Within HSE06 on r2SCAN geometries, an O atom (bonded to 1 In and 2 Ga; 3.11 Å from the defect) at an O vacancy holding one H (charge +1; as H on metal; the missing O was bonded to 1 In and 2 Ga; nearest metals Ga at 1.9 Å, In at 2.2 Å, Ga at 2.4 Å, Ga at 2.9 Å and Ga at 3.5 Å) in amorphous In-Ga mixed oxide with a molar In-to-Ga ratio of 1:1 (remark: such values missed their lab check; a learned potential made the glass) is found to have a quadrupole coupling C_Q of ¹⁷O of 4.53 MHz.
the gas-phase dissociation CoCp(CO)(OH2)⁺ → CoCp(OH2) + CO⁺ was studied in ωB97M-V//ωB97X-D3(BJ) (remark: not checked against measurements), where its dissociation energy at 0 K equals 9.32 eV.
Within PBE0-D3(BJ)/SMD//B3LYP-D4 with no outer waters, the aqueous conversion of [WO(C2HO4)(C2O4)2(H2O)]⁻ (pentagonal bipyramidal, singlet, ligand bound by 5 carboxyl O, protonated at carboxyl O) to [WO(C2HO4)(C2O4)2]⁻ (pentagonal bipyramidal, singlet, ligand bound by 6 carboxyl O, protonated at carboxyl O) (balanced by liquid water; ligand, in any protonation state: oxalate) (remark: not checked against measurements) is found to have a standard Gibbs energy change at 25 °C of -6.2 kJ/mol.
Within HISS, substitutional N on an O site near the amorphous SiO2/amorphous InGaZnO4 interface (distance from interface 2 into the amorphous InGaZnO4: 1.1 Å) (remark: one site in one model; the defect moves or rebonds away from this site; an unsure charge correction; the same calculation in HSE06 missed its lab check) is found to have a transition level above valence band of amorphous InGaZnO4 (+4/-1) of 2.30 eV.
the dissociation of adsorbed Mo(C6H6)(CO)3 to adsorbed Mo(C6H6)(CO)2 and CO on the Mo(110) surface with C6H6 preadsorbed at a coverage of 1.7 nm⁻² (periodic surface cell of 1.75 square nanometres) was studied in rev-vdW-DF2 (remark: the barrier may be too high, as the path starts above the reactants' lowest state), where its Mo-C distance in the transition state (breaking bond) equals 2.61 Å, its magnitude of the transition state's imaginary frequency (rigid slab) equals 130 cm-1, its net Bader charge on the adsorbate in the transition state equals -3.01 e and its zero-point correction to the forward barrier equals -0.02 eV.
Within DD-RSH-CAM, Se substituting for F (Se_F) in sellaite (MgF2) (remark: the host's gap may be too wide; this method missed its lab check) is found to have a transition level above valence band (0/-1) of 9.27 eV and a transition level below conduction band (0/-1) of 4.94 eV.
Within PBEsol (partly with r2SCAN force constants) + T-matrix, Li substituting for In (Li_In) in rhombohedral ZnInGaO4 (R3m) (ordered approximant, net defect charge -2 e) (remark: not checked against measurements; the defect's scattering is probably a little low; a charged defect's resonance can depend on the cell's size; the real, disordered material conducts heat much less well; rough, as an atom is too loosely held to be harmonic) is found to have a lowest resonant phonon-scattering frequency (sharp or broad, from the scattering phase shifts) of 3.9 THz.
Within r2SCAN, an O atom (bonded to 3 Ga; 2.65 Å from the defect) at an O vacancy holding one H (charge -1; as H on metal; the missing O was bonded to 3 Ga; nearest metals Ga at 1.9 Å, Ga at 1.9 Å, Ga at 2.0 Å, Ga at 2.6 Å and Ga at 3.2 Å) in a-Ga2O3 (remark: such values missed their lab check; a learned potential made the glass; metals trap two of the electrons) is found to have a quadrupole coupling C_Q of ¹⁷O of 3.80 MHz and a field-gradient asymmetry η of 0.25.
Within PBEsol + Landauer transport, Sn solute at the Σ9 (221)[1-10] STGB in fcc Rh (solute in place of Rh, solute density per area 1.15 nm⁻²) (remark: the same calculation in r2SCAN missed its lab check on pure metals' clean boundaries; may not be converged) is found to have a specific resistance added to the clean boundary's of 0.054 fΩ m², a specific resistance of 0.461 fΩ m², a mean electron reflection probability of 50.9 % and a Landauer conductance per area of 1.103 ×10¹⁵ S/m².
AlH3Cl adsorbed on the (10-11) facet of Ni2Al3 with Al as the terminating layer was studied in r2SCAN+rVV10//rev-vdW-DF2 (remark: the same calculation in rev-vdW-DF2 missed its lab check), where its formation energy (against Al(s), HCl(g) and H2(g)) equals -3.19 eV.
Within r2SCAN-D4//ωB97X-D3(BJ), the product complex of the gas-phase ligand exchange PtH(CH3)(cod) + BH3 → PtH2(cod) + BH2CH3 (singlet; cod: 1,5-cyclooctadiene) (remark: not checked against measurements) is found to have an enthalpy at 298 K relative to the separated reactants of -154.4 kJ/mol.
Within RPBE//rev-vdW-DF2, CF3CHCHC(CF3)O* dissociating to CF3CCHC(CF3)O* + H* on Al/Cu-terminated θ-CuAl2(101) (remark: the surface itself rearranges) is found to have an activation barrier from the adsorbed reactant of 1.53 eV.
Ni substituting for Zr (Ni_Zr) in monoclinic ZrO2 (P2_1/c) (charge -2, spin 1, about C1 symmetry, nucleus: Zr with 7 O at 1.97 to 2.33 Å, 3.8 Å from the atom with the most spin) was studied in DD-PBE0 on HSE06 geometries (remark: hardly checked against measurements for such a metal; the isotropic part lacks core polarization), where its axial ⁹¹Zr hyperfine coupling b (A∥ = a + 2b) equals -0.45 MHz.
V_Ge near the SiO2/Si0.5Ge0.5(001) interface with Si0.5Ge0.5 coherently strained to Si (2.0 Å into Si0.5Ge0.5 from interface 2, local environment 1 Ge + 3 Si) was studied in HSE06 (remark: one site in one model; the defect moves or rebonds away from this site), where its net spin moment (charge state +1) equals 1 μB, its shortest distance across the vacancy, Si-Ge (charge state +1) equals 2.36 Å and its largest Hirshfeld spin of one atom, on Ge (charge state +1) equals 0.52 μB.
The reaction Sr-O + H2 → Sr-H + H-O of one molecule with one Sr-O bond in amorphous SrTiO3 (at one 2.36 Å bond picked as typical, with the attacked Sr bonded to 8 O, and the leaving O to 1 Ti and 3 Sr at angles of 102°, 110° and 118° to the bond) was studied in r2SCAN on r2SCAN+rVV10 geometries (remark: the same calculation in r2SCAN+rVV10 missed its lab check on reaction energies; a learned potential made the glass; other bonds change too; the search is unsure in glasses with a metal; reducing the cations instead may be far more favourable; the attacked bond doesn't fully break), where its reaction energy (from the free gas and the empty glass, negative if favourable) equals 1.58 eV.
Sn diffusion via vacancies in hexagonal TaN (P-6m2) (occupying the N lattice site, associated with a missing N atom) was studied in r2SCAN (remark: a structure wasn't relaxed in its final electronic state), where its Bader charge of Sn (at the transition state) equals -0.75 e, its magnetic moment of Sn (at the transition state) equals 0 μB, its relaxation volume (at the transition state) equals 23.7 Å³, its shortest Sn-Ta distance (at the transition state) equals 2.42 Å and its shortest Sn-N distance (at the transition state) equals 2.94 Å.
An O–Sn defect pair (O_C–Sn_C) in cubic C (Fd-3m) (Cs-symmetric defect, net charge +1) was studied in r2SCAN, where its mean distance from O to 2 C neighbours (for the defect's O) equals 1.453 Å and its net spin moment equals 1 μB.
A Ga atom (bonded to 4 O at 1.80 to 1.87 Å) in amorphous phase of In-Ga-Zn-O with 10:1:1 cation stoichiometry (quenched structure 6, no defects) was studied in HSE06 on r2SCAN geometries (remark: such values missed their lab check; a learned potential made the glass), where its quadrupole coupling C_Q of ⁷¹Ga equals 15.9 MHz.
An ordered monolayer of the phosphonic acid C7H9O3P (R-PO(OH)2 → RPO3H* + H*, R = benzyl, H* on a surface anion) on bare α-Al2O3(0001) (2.56 molecules per nm², 1 per cell) was studied in BEEF-vdW on rev-vdW-DF2 geometries (remark: not checked against measurements; protons moved, so the layer isn't quite the equation's product; includes a rearrangement of the surface), where its reaction energy per molecule (from the uncoated surface and the gas, negative if favourable) equals -4.30 eV.
Cleavage through a sheet of As on Si sites in the (111) plane of Si (Fd-3m) (3.9 As per nm² or 1 per 2 primitive cells of the plane, neutral cell, cut between atomic planes 2.36 Å apart) was studied in r2SCAN+rVV10 on r2SCAN geometries (remark: not checked against measurements), where its change in the rigid work of separation per As atom (from the pure crystal's) equals -1.73 eV, its peak traction (in rigid separation, estimated at r2SCAN's peak opening) equals 16.2 GPa and its relative change in the peak traction (from the pure crystal's, estimated at r2SCAN's peak opening) equals -28.8 %.
The nearest metal to an H on metal at an O vacancy holding one H (charge -1; with two electrons trapped on metals) in amorphous phase of In-Ga-Zn-O with 1:1:2 cation stoichiometry was studied in HSE06 ΔSCF on r2SCAN geometries (remark: not checked against measurements; a learned potential made the glass; without the cell's charged background, about 0.2 eV higher per unit of positive charge; some sites may ionize in a larger cell; some sites include a lasting rearrangement of the glass; most sites are probably less stable than at charge +1), where its core-level Zn 2p binding-energy shift (relative to its element's mean in the defect-free film, mean over 18 sites where that is Zn) equals 0.11 eV, its core-level Zn 2p binding-energy shift (relative to its element's mean in the defect-free film, lowest of 18 sites where that is Zn) equals -0.56 eV and its core-level Zn 2p binding-energy shift (relative to its element's mean in the defect-free film, highest of 18 sites where that is Zn) equals 0.58 eV.
Within PBEsol, the band of the Si-O stretch of OH bonded to Si (mixed with the motion of the slab's own bonds; the higher in wavenumber of 2 such; 2 modes per cell) at the reacting site after the step O-SiMe3* + SiCl4 → O-SiCl3* + SiMe3Cl (earlier: SiMe3(NMe2) binds at O-H and loses NMe2 as HNMe2) on α-cristobalite SiO2(101) with 4.9 single silanols per nm² (1.6 nm² cell) (remark: not checked against measurements; the product may have lower forms) is found to have an infrared intensity (per cell, field normal to the surface) of 4.3 km/mol.
thermal ALD of NbSi2 on Si-terminated NbSi2(10-12) from Nb(CH3O)5, then SiH2I2 (doses: 10 Pa for 2 s then 100 Pa for 10 s, with 5 s purges) was studied in a mean-field microkinetic model on r2SCAN+rVV10//rev-vdW-DF2 (worse than guessing on published processes) (remark: this model missed its lab check; growth from the precursor alone may be false; the model has no sink for the precursor's carbon, so any that stays limits growth; some by-products' volatility is assumed; saturation is unsure, as dense layers rebuild the surface; no growth of NbSi2, with solid SiC favoured; that may be false, as this functional puts deposition too far uphill), where its net Nb growth per cycle (100 °C) equals 0.0050 atoms/nm².
Within r2SCAN, diffusion of the pair of substitutional Zn and a vacancy on Si sites in bulk C11b MoSi2 (remark: not checked against measurements) is found to have a migration barrier of 0.64 eV.
Within rev-vdW-DF2, WCl5 adsorbed on the clean Cu(100) surface (undissociated, 0.99 molecules/nm²) is found to have a shortest bond from adsorbate W to surface Cu of 2.78 Å.
An O atom (bonded to 2 Ga and 2 Zn; to 1 Ga and 2 Zn without the defect; 3.19 Å from the defect) at an O vacancy with one H 2.5 Å away (charge -1; as H on metal; the missing O was bonded to 1 Ga and 2 Zn; the metals nearest to the vacant site are Ga at 1.6 Å, Zn at 1.7 Å, Zn at 2.2 Å, Ga at 2.9 Å and Ga at 3.3 Å) in amorphous Ga-Zn oxide (Ga:Zn = 1:1) was studied in r2SCAN (remark: such values missed their lab check; a learned potential made the glass; metals trap two of the electrons), where its quadrupole coupling C_Q of ¹⁷O equals -3.03 MHz and its field-gradient asymmetry η equals 0.72.
An O atom (bonded to 1 Ga and 3 Zn; 3.08 Å from the defect) at an O vacancy (charge 0; the missing O was bonded to 4 Zn; nearest metals Zn at 1.5 Å, Zn at 1.7 Å, Zn at 2.4 Å, Zn at 2.9 Å and Zn at 3.0 Å) in amorphous Ga-Zn mixed oxide with a molar Ga-to-Zn ratio of 1:5 was studied in r2SCAN (remark: not checked against measurements; a learned potential made the glass; includes a lasting rearrangement of the glass; with the core hole its sign may differ), where its initial-state O 1s binding-energy shift (relative to its element's mean in the defect-free film) equals 0.06 eV and its initial-state O 1s binding-energy shift (relative to the same atom without the defect) equals 0.19 eV.
the reaction IrCp(CO)* → Ir(CO)* + (Cp)* on Ir(100) was studied in rev-vdW-DF2 (remark: this method puts whole depositions too far uphill; an adsorbate's ring lies on the surface, and has nearly left its metal), where its reaction energy (each species adsorbed separately) equals -0.43 eV.
A P-on-Ga antisite (P_Ga) in cubic GaP (charge -1, spin 1/2, about C3v symmetry, nucleus: Ga with 4 P at 2.35 to 2.37 Å, 3.11 Å from the atom with the most spin, mean of 3 alike) was studied in DD-PBE0 on HSE06 geometries, where its net spin on the atom (in its Voronoi cell) equals 0.007 electrons.
An O atom (of a hydroxyl; neighbours Zn at 2.04 Å (which has 4 O), Zn at 2.07 Å (4 O), In at 2.31 Å (6 O); H at 1.005 Å; 1.01 Å from the defect) at interstitial H (charge +1; as a hydroxyl; nearest metals Zn at 2.2 Å, Zn at 2.5 Å, In at 2.7 Å, In at 2.8 Å and Zn at 2.8 Å) in amorphous In-Zn mixed oxide with a molar In-to-Zn ratio of 1:3 was studied in LAK on r2SCAN geometries (remark: such values missed their lab check; a learned potential made the glass; the sign means little, as η is near 1), where its quadrupole coupling C_Q of ¹⁷O equals -3.79 MHz and its field-gradient asymmetry η equals 0.80.
Within r2SCAN, an O atom (bonded to 3 In; 3.26 Å from the defect) at interstitial H (charge -1; as a hydroxyl; nearest metals In at 2.5 Å, In at 2.6 Å, In at 2.8 Å, In at 2.9 Å and In at 3.3 Å) in amorphous In2O3 (remark: such values missed their lab check; a learned potential made the glass; it may ionize in a larger cell; metals trap two of the electrons, and in HSE06 such forms are almost never as stable as charge +1) is found to have a quadrupole coupling C_Q of ¹⁷O of 5.01 MHz and a field-gradient asymmetry η of 0.18.
Within r2SCAN-D4/SMD//B3LYP-D4 with no outer waters, the aqueous conversion of [Sn(C2H3O2)(OH)(H2O)] (distorted trigonal pyramidal, singlet, ligand bound by 1 carboxyl O) to [Sn(C2H3O2)(OH)(H2O)] (seesaw, singlet, ligand bound by 2 carboxyl O) (ligand, in any protonation state: acetate) (remark: not checked against measurements) is found to have a standard Gibbs energy change at 25 °C of -0.6 kJ/mol.